Computed values

compound	case	theory	remark	result
slab of Si(100)-(2×1) with one NH2 and one H bonded to every dimer, NH2 lining one side of the row and H the other	etch step (*Si)2(*SiH)Si(NH2) + HBr(g) → (*Si)2SiBr(NH2) + *SiH2 (HBr breaking the Si-Si dimer bond), 1.18 nm² cell	r2SCAN+rVV10	-	length of the new silicon–bromine bond in the reaction product 2.29 Å; length of the new silicon–hydrogen bond in the reaction product 1.48 Å
amorphous SiO2 surface bearing 4.1 OH per square nanometer	etch step (*O)2SiF2 + HBr(g) → (*O)SiBrF2 + *OH (HBr breaking the Si-O back bond; once the site has reacted with 1 HF), at the Si that starts bonded to F at 1.57, F at 1.58, O at 1.60 and O at 1.61 Å, whose 1.61 Å bond breaks, 1.45 nm² cell	r2SCAN+rVV10	one patch of a glass that a learned potential made; one site of one small amorphous model; the surface is metastable, as it has a lower form	length of the new silicon–bromine bond in the reaction product 2.18 Å; length of the new oxygen–hydrogen bond in the reaction product 0.97 Å